DFT results

formula  symmetry  theory  direction-averaged hole mass mh (harmonic mean) [m_e]
C2SiTi  P3m1, #156  PBE  1.736